Ta₃B₄ (Immm), uniaxial [001] strain of -0.75%
functional: GGA-PBEsol
computed band-gap energy: 0.0 eV

SnGe₁₂Si (R3m), pressure: 4 GPa
functional: HSE
computed band-gap energy: 0.4 eV

K2TaNbO6 (Cm), -1% uniaxial strain along [001]
functional: DD-r²SCANH
computed band-gap energy: 4.2 eV
experimental value: unstrained KTa0.5Nb0.5O3 (alloy): band gap = 3.6 eV

MnAu₂ (I4/mmm)
functional: WC
computed band-gap energy: 0.0 eV

CeY3Rh4P4 (C2), -1% biaxial strain in the (001) plane
functional: GGA-PBEsol
computed band-gap energy: 0.0 eV

AlB₅N₆ (P3m1)
functional: GFN1-xTB (tight binding)
computed band-gap energy: 0.8 eV

Hf₂TiSSe₅ (P3m1), (0001) biaxial strain, ε∥ = +1.5%, ε⊥ = 0
functional: rev-vdW-DF2
computed band-gap energy: 0.0 eV

C₁₂H₁₂S₄ (P2₁/c), pressure: 0.5 GPa
functional: r²SCANh
computed band-gap energy: 2.2 eV

Pt2ZnPb2 (P-3m1), on the lattice of Pt2ZnGa2
functional: GGA-PBEsol
computed band-gap energy: 0.0 eV

Ga3AlP2SbAs (P1)
functional: GGA-PBEsol
computed band-gap energy: 0.2 eV

Rb2Al2Se3S (P1), at 2 GPa
functional: AK13
computed band-gap energy: 4.8 eV

La₂Ir₄GaSn₃ (P4̄m2)
functional: r²SCAN+SOC
computed band-gap energy: 0.0 eV